Computed values

polar orthorhombic (Pca21) HfO2 with La on 3.12% of the cation sites and V on 3.12% of the cation sites, stress-free, one quasi-random Hf30LaVO64 cell, single domain, axis 1 the long one and 3 along the polarization as counted from fluorite by r²SCAN+rVV10 (remark: not checked against measurements) → piezoelectric tensor component e$_{33}$ -1.78 C m⁻², piezoelectric tensor component e$_{31}$ -2.61 C m⁻², piezoelectric tensor component e$_{32}$ -1.80 C m⁻², piezoelectric tensor component e$_{15}$ -0.43 C m⁻², piezoelectric tensor component e$_{24}$ 0.63 C m⁻²
polar orthorhombic Hf$_{0.5}$Zr$_{0.5}$O$_{2}$ (space group Pca2_1) with 6.25% of the cations replaced by Al and 3.12% of the anions replaced by F, stress-free, one quasi-random Hf15Zr15Al2O62F2 cell, single domain, axis 1 the long one and 3 along the polarization as counted from fluorite by r²SCAN (remark: not checked against measurements) → piezoelectric tensor component e$_{33}$ -1.44 C m⁻², piezoelectric tensor component e$_{31}$ -2.44 C m⁻², piezoelectric tensor component e$_{32}$ -1.73 C m⁻², piezoelectric tensor component e$_{15}$ -0.48 C m⁻², piezoelectric tensor component e$_{24}$ 0.57 C m⁻²
wurtzite ZnO with Y on 12.5% of the cation sites and compensating vacancies on 6.25% of the cation sites, stress-free, one quasi-random Zn39Y6O48 cell, single domain by LDA (remark: not checked against measurements) → piezoelectric tensor component e$_{33}$ 1.54 C m⁻², piezoelectric tensor component e$_{31}$ -0.35 C m⁻², piezoelectric tensor component e$_{15}$ -0.43 C m⁻², piezoelectric stress constant e$_{31}$,f of a clamped thin film -1.09 C m⁻²
polar orthorhombic (Pca21) HfO2 with Se on 1.56% of the anion sites, stress-free, Hf32O63Se cell, single domain, axis 1 the long one and 3 along the polarization as counted from fluorite by r²SCAN+rVV10 (remark: not checked against measurements) → piezoelectric tensor component e$_{33}$ -1.45 C m⁻², piezoelectric tensor component e$_{31}$ -1.57 C m⁻², piezoelectric tensor component e$_{32}$ -1.49 C m⁻², piezoelectric tensor component e$_{15}$ -0.24 C m⁻², piezoelectric tensor component e$_{24}$ 0.67 C m⁻²
polar orthorhombic (Pca21) ZrO2 with V on 6.25% of the cation sites and N on 3.12% of the anion sites, stress-free, one quasi-random Zr30V2O62N2 cell, single domain, axis 1 the long one and 3 along the polarization as counted from fluorite by LDA (remark: not checked against measurements; functionals disagree widely) → piezoelectric tensor component e$_{33}$ -2.49 C m⁻²
Hf$_{0.25}$Zr$_{0.75}$O$_{2}$ (polar orthorhombic Pca2₁) doped with Ca on 6.25% of the cation sublattice and charge-balanced by vacancies on 3.12% of O sites, stress-free, one quasi-random Zr23Hf7Ca2O62 cell, single domain, axis 1 the long one and 3 along the polarization as counted from fluorite by r²SCAN+rVV10 (remark: not checked against measurements) → piezoelectric tensor component e$_{33}$ -1.26 C m⁻², piezoelectric tensor component e$_{31}$ -0.93 C m⁻², piezoelectric tensor component e$_{32}$ -1.69 C m⁻², piezoelectric tensor component e$_{15}$ -0.15 C m⁻², piezoelectric tensor component e$_{24}$ 0.61 C m⁻²
ZrO$_{2}$ in the polar orthorhombic Pca2_1 structure with Sr replacing 3.12% of the cations and O vacancies on 1.56% (compensating) and 1.56% (uncompensated) of the O sites, stress-free, one quasi-random Zr31SrO62 cell, single domain, axis 1 the long one and 3 along the polarization as counted from fluorite by r²SCAN+rVV10 (remark: not checked against measurements) → piezoelectric tensor component e$_{33}$ -1.71 C m⁻², piezoelectric tensor component e$_{31}$ -1.29 C m⁻², piezoelectric tensor component e$_{32}$ -1.83 C m⁻², piezoelectric tensor component e$_{15}$ -0.18 C m⁻², piezoelectric tensor component e$_{24}$ 0.68 C m⁻²
wurtzite ZnO doped with 8.33% Cd on the cation sites, (0001) film at +2% biaxial strain, one quasi-random Zn44Cd4O48 cell, single domain by LDA (remark: not checked against measurements) → piezoelectric tensor component e$_{33}$ 1.65 C m⁻², piezoelectric tensor component e$_{31}$ -0.53 C m⁻², piezoelectric tensor component e$_{15}$ -0.46 C m⁻², piezoelectric stress constant e$_{31}$,f of a clamped thin film -1.54 C m⁻²
polar orthorhombic (Pca21) Hf$_{0.75}$Zr$_{0.25}$O$_{2}$ with Ti on 6.25% of the cation sites, stress-free, one quasi-random Hf23Zr7Ti2O64 cell, single domain, axis 1 the long one and 3 along the polarization as counted from fluorite by PBEsol (remark: not checked against measurements) → piezoelectric tensor component e$_{33}$ -1.55 C m⁻², piezoelectric tensor component e$_{31}$ -2.14 C m⁻², piezoelectric tensor component e$_{32}$ -1.77 C m⁻², piezoelectric tensor component e$_{15}$ -0.39 C m⁻², piezoelectric tensor component e$_{24}$ 0.73 C m⁻²